Compound	Method	Remark	Result
melt-quenched amorphous Co0.4Fe0.35Nb0.17Ta0.08	r2SCAN	a learned potential made the glass	material density 9.386 g/cm3; mean coordination number 12.6; average bond length 2.657 Å; formation energy 0.0842 eV per atom
glassy Ge0.05Te0.25Se0.7	r2SCAN+rVV10	a learned potential made the glass	material density 4.708 g/cm3; Young's modulus 14.8 GPa; mean coordination number 2.16; average bond length 2.490 Å; formation energy 0.0594 eV per atom